| crystal | symmetry | system | theory | remark | isotropic ¹⁷O hyperfine coupling a [MHz] | axial ¹⁷O hyperfine coupling b (A∥ = a + 2b) [MHz] | quadrupole coupling eQVzz/h of ¹⁷O [MHz] | net spin on the atom (in its Voronoi cell) [electrons] |
|---|---|---|---|---|---|---|---|---|
| alpha-quartz SiO2 | P3221 | As on Si's site next to F on O's site, charge +1, spin 1/2, about C1 symmetry, nucleus: O with 1 Si at 1.67 Å and 1 As at 1.71 Å, 1.71 Å from the atom with the most spin | PBEsol on HSE06 geometries | this charge is never the stable one | -25.7 | -27.3 | -7.34 | 0.155 |
| m-HfO2 | - | Co substitutional on Hf (Co_Hf), charge -2, spin 3/2, about C1 symmetry, nucleus: O with 3 Hf at 2.09 to 2.17 Å and 1 Co at 2.29 Å, 2.29 Å from the atom with the most spin | DD-PBE0 on HSE06 geometries | - | -9.05 | -1.86 | -0.81 | 0.023 |
| theta-Al2O3 | - | N substitutional on O (N_O), charge +2, spin 1/2, on the O site with 3 Al at a mean 1.83 Å, about C1 symmetry, nucleus: O with 1 N at 1.38 Å and 2 Al at 1.85 to 2.24 Å, 1.38 Å from the atom with the most spin | DD-PBE0 on HSE06 geometries | - | -26.2 | -35.4 | -11.9 | 0.185 |